transition-state theory on ωB97M-V//r2SCAN+rVV10 run on methylated amorphous SiO₂ as a model for SiOCH, with 2.8 Si–CH₃ nm⁻² and 1.4 OH nm⁻², tricarbonyl(trimethylenemethane)ruthenium adsorbed on a full inhibitor layer of (dimethylamino)dimethyl(3,3,3-trifluoropropyl)silane (bound by SiMe2(C2H4CF3)(NMe2) + H* → SiC5H10F3* + C2H7N; 0.7 per nm²), cell footprint 1.45 nm² (remark: not checked against measurements; one patch of a glass that a learned potential made; the slab may have a lower form; with estimated vibrations) finished: Arrhenius activation energy for molecular desorption (250 °C) = 0.52 eV, log10(k_des/s⁻¹) for molecular desorption at 150 °C = 11.3, log10(k_des/s⁻¹) for molecular desorption at 250 °C = 12.5